{"formula": "ordered Mg0.75Zn0.25S", "sg": "P-43m", "case": "Li_Mg", "xc": "r²SCAN with HSE06 band edges", "acceptor level (-/0) above Ev [eV]": 1.13, "acceptor level (-/0) below Ec [eV]": 2.97}
{"formula": "Cu2MgTiS4", "sg": "I-42m", "case": "Mg_Cu, in the growth environment that most promotes this defect", "xc": "r²SCAN with HSE06 band edges", "remark": "further charges may be stable", "defect formation energy of the +1 charge state for EF at the valence band edge [eV]": -0.27, "defect formation energy of the 0 charge state for EF at the valence band edge [eV]": 1.41}